Simulation summary

formula & symmetry & case & functional & result \\
\hline
CoLuMnO$_4$ & No. 160 & under biaxial strain of -1.5% in the (0001) plane & DFT (PBE) & calculated band gap E$_g$ 0.00 eV \\
N$_2$ScY & No. 123 & +2% axial strain in the [110] direction & vdW-DF2 & strain energy per atom 4.266 meV per atom; uniaxial tensile stress (negative in compression) 4.796 GPa \\